First-principles data

crystal	space group	case	theory	result
orthorhombic YScSe₃	Cmcm	-	DFT (r2SCAN)	bulk modulus K 75 GPa
KAgZnBr4	P21/m	-	r2SCAN+rVV10	Bader volume averaged over K sites 22.2 Å^3; Bader volume averaged over Ag sites 21.3 Å^3; Bader volume averaged over Zn sites 12.9 Å^3; Bader volume averaged over Br sites 36.3 Å^3
Sc3Ru4Sn	R-3m	119Sn Mössbauer spectrum	DFT (r2SCAN)	isomer shift at Sn nuclei (CaSnO₃ or SnO₂ standard) 1.31 mm/s; ΔEQ(Sn) 0.17 mm/s; electric field gradient (EFG) Vzz at tin nuclei -2.01 ×10²¹ V/m²; tin electric field gradient (EFG) asymmetry parameter 0.00
orthorhombic Ca₃Pt₂Sn₇	Cmmm	-	DFT (r2SCAN)	Bader partial charge averaged over Ca sites 1.41 e; Bader partial charge averaged over Pt sites -1.46 e; Bader partial charge averaged over Sn sites -0.19 e